Simulation summary

PBE predicts that tantalum (Ta) (Im-3m) has an electronic DOS in a window of about ±0.2 eV centered on the Fermi energy of 1.353 states/eV per atom and an average electron speed at the Fermi level of 5.849 10⁵ m/s.
r2SCAN gives Heusler ZrPd2Al an electronic DOS in a window of about ±0.2 eV centered on the Fermi energy of 0.647 states/eV per atom and an average electron speed at the Fermi level of 4.155 10⁵ m/s.